| Compound | Symmetry | System | Functional | Computed electronic band gap [eV] |
|---|---|---|---|---|
| rhombohedral PbSiCSe | #160 | at 2 GPa | RPBE | 0.70 |